crystal, space group, functional, remark, formation energy per atom [eV per atom]
tetragonal ScBaSb, No. 129, DFT (PBEsol), -, -0.82
Rb2Sb2STe3, P1, DFT (PBEsol), -, -0.52
rhombohedral Tl2MgCaBr6, No. 148, DFT (PBEsol), -, -1.49
tetragonal Hf2GeAs3, No. 115, SevenNet-0 (machine-learned potential), -, -0.72
Ca2TlIO6, R3, MACE-MPA-0 (machine-learned potential), -, -1.74
BaSrPt2Ga2, P-3m1, r²SCAN+SOC, -, -0.84
monoclinic GaAl3As2BiSb, No. 8, LAK, doubtful: it includes the strain energy of another functional's geometry, -0.26
orthorhombic AlRu3Ti2, No. 65, r²SCAN+SOC, -, -0.85